Simulation summary

crystal & case & method & remark & shift of the electrostatic potential in the vacuum above relative to that in the vacuum below [V] \\
\hline
single-layer PtS2 stacked on polar single-layer CuBiP2S6 & √3×√3 on 1×1 cells, rotated by 30°, the polar layer strained to fit, as the polar layer's dipole switches from away from PtS2 to toward it & HSE06-D3(BJ) on r2SCAN+rVV10 geometries & not checked against measurements & 0.619 \\